{"compound": "Fe2Co2Sn intermetallic", "space_group": "No. 166", "method": "PET-OMat-S (machine-learned potential)", "lowest optical phonon frequency at Γ (imaginary shown as negative) [cm⁻¹]": 161.2}
{"compound": "Co5Cu2Al7 intermetallic", "space_group": "No. 65", "method": "PET-OMat-S (machine-learned potential)", "lowest optical phonon frequency at Γ (imaginary shown as negative) [cm⁻¹]": 13.76}